[optB88-vdW//rev-vdW-DF2] decomposition of chemisorbed or physisorbed CH3CH(CH3)CH3 to surface-bound CH3C(CH3)CH3 and H on Al/Ru-terminated RuAl(110) (remark: not checked against measurements): ΔE_rxn (species adsorbed separately) = 0.41 eV